First-principles data

Calculations on Sr2Hf3S8 (C2/m) with r2SCAN+rVV10 and r2SCAN yield a strongest Raman line of 80 cm-1, a strongest Raman line percent of area of 15, a strongest Raman line efficiency of 320 ×10⁻⁹ per cm per sr, a total Raman efficiency of 2100 ×10⁻⁹ per cm per sr and a mean electronic permittivity of 5.70.
With r²SCAN, we obtain for orthorhombic ordered Hg₀.₅Zn₀.₅S (Pmc2₁, orthorhombic) a strongest Raman line of 290 cm-1, a strongest Raman line percent of area of 26, a strongest Raman line efficiency of 520 ×10⁻⁹ per cm per sr, a total Raman efficiency of 2000 ×10⁻⁹ per cm per sr and a mean electronic permittivity of 6.86.
With r2SCAN+rVV10 and r2SCAN, we obtain for orthorhombic AgInTeS (I2₁2₁2₁, orthorhombic) a strongest Raman line of 161 cm-1, a strongest Raman line percent of area of 40, a strongest Raman line efficiency of 9100 ×10⁻⁹ per cm per sr, a total Raman efficiency of 23000 ×10⁻⁹ per cm per sr and a mean electronic permittivity of 8.16.
With r2SCAN+rVV10 and r2SCAN, we obtain for rhombohedral perovskite cesium germanium bromide a strongest Raman line of 131 cm-1, a strongest Raman line percent of area of 73, a strongest Raman line efficiency of 36000 ×10⁻⁹ per cm per sr, a total Raman efficiency of 49000 ×10⁻⁹ per cm per sr and a mean electronic permittivity of 5.07.